DFT results

glassy InGaZnO₄, Ga atom (bonded to 4 O; 2.82 Å from the defect) at interstitial H (charge +1; as a hydroxyl; nearest metals Ga at 2.4 Å, Ga at 2.7 Å, Zn at 2.7 Å, Ga at 2.8 Å and Ga at 3.2 Å) | r²SCAN (remark: not checked against measurements; a learned potential made the glass; includes a lasting rearrangement of the glass; without the cell's charged background, about 0.2 eV higher per unit of positive charge; with the core hole its sign may differ) | initial-state Ga 1s binding-energy shift (relative to its element's mean in the defect-free film): 0.47 eV | initial-state Ga 1s binding-energy shift (relative to the same atom without the defect): 0.11 eV